Computed values

compound, system, method, remark, Bader effective charge of ruthenium in the ground state [e], "net Bader charge of the core-ionized ruthenium atom, core-hole charge included [e]"
0.25 ML O(hcp)/Ru(0001)-(2×2), "surface Ru atom (bonded to O and 9 Ru, and to C of the adsorbate; 1.1 Å below the adsorbate-free surface's top heavy atom) beside intact adsorbed COS, adsorbate coverage of 0.99 per nm²", r2SCAN on r2SCAN+rVV10 geometries, "partly dissociated, with a bond stretched by over 18%; at best metastable, as a reacted form is lower", 0.34, -0.01